Calculated properties

Calculations on a Si interstitial defect in diamond-cubic Ge (space group Fd-3m, #227) (charge state +2) with r²SCAN yield a Si–Ge distance to the 3 nearest Ge neighbors of 2.57 Å, a spring constant along the Si–Ge axis for each of the 3 nearest Ge atoms of 3.2 eV/Å², a 4th shortest Si–Ge interatomic distance of 2.58 Å, a spring constant along the line from silicon to the 4th closest germanium atom of 3.2 eV/Å², a 5th to 10th shortest Si–Ge interatomic distance of 2.91 Å and a bond-stretching force constant k between Si and its 5th through 10th closest Ge atoms of 1.4 eV/Å².